Simulation summary

ωB97X-D3(BJ) run on insertion channel of the gas-phase SiHCl + SiH2I2 reaction leading to SiH2ISiHClI finished: product Si-I distance for the bond that was broken = 3.79 Å, MBO of the broken Si–I bond in the product = 0.03, Si-Si distance (new bond in the product) = 2.31 Å, Si-Si Mayer bond order (new bond in the product) = 0.92, d(Si–I) of the new bond in the product = 2.41 Å, MBO of the newly formed Si–I bond in the product = 1.18